[DD-PBE0 on HSE06 geometries] 4H-SiC in P63mc, interstitial B, 4H polytype, charge 0, spin 1/2, about Cs symmetry, nucleus: C with 4 Si at 1.86 to 1.89 Å, 2.81 Å from the atom with the most spin, mean of 2 alike (remark: this charge is never the stable one): isotropic ¹³C hyperfine coupling a = 17.3 MHz, axial ¹³C hyperfine coupling b (A∥ = a + 2b) = 1.63 MHz, net spin on the atom (in its Voronoi cell) = 0.018 electrons